Te substituting for Se in Ni₃In₂Se₂ shandite (1/8 substitution) was studied in MACE-MPA-0 (machine-learned potential), where its substitution energy equals 0.65 eV.
Within HSE06, Ta substituting for V (site 1 of 2) in V3Ru (space group Cmcm) (4.17% Ta) is found to have a density of states within about 0.4 eV of the Fermi level of 0.475 states/eV per atom.
Within r²SCAN, a neutral La vacancy (next to 4 Cl and 2 In) in La₄InCl₅ (lanthanum indium chloride) (space group P-1, triclinic) (periodic cell with 30 atoms) is found to have a mean outward shift of the defect site's first shell of neighbours of 0.051 Å and a largest shift of a host atom of 0.540 Å.
Zn substituting for Co (site 1 of 7) in intermetallic FeCo₇Pd₄ (space group P3m1, trigonal) (x_Zn = 3.57%) was studied in PBEsol, where its density of states within about 0.4 eV of the Fermi level equals 1.085 states/eV per atom, its spin polarisation near the Fermi level equals -55.92 %, its net spin moment of the cell equals 61.03 μB and its largest spin moment on one atom equals 2.501 μB.
N substituting for O (site 3 of 4) in SrLaTi₂O₆ (strontium lanthanum titanium oxide) (space group Pmn2₁, orthorhombic) (1/24 substitution) was studied in MACE-MPA-0 (machine-learned potential), where its substitution energy equals 2.89 eV.
intermetallic Ni₂CuAl₄ (space group R3m, rhombohedral) was studied in LDA (remark: doubtful: it includes the strain energy of another functional's geometry), where its energy of formation equals -0.20 eV per atom.
Within SCAN+rVV10, CsCl-type ruthenium aluminide is found to have a density of states within about 0.4 eV of the Fermi level of 0.730 states/eV per atom.
Within MACE-MPA-0 (machine-learned potential), Mg₄TaNbO₉ (magnesium tantalum niobium oxide) (space group P3c1, trigonal) is found to have an energy of mixing from Mg4Ta2O9 and Mg4Nb2O9 in the P-3c1 structure of -0.453 meV/atom.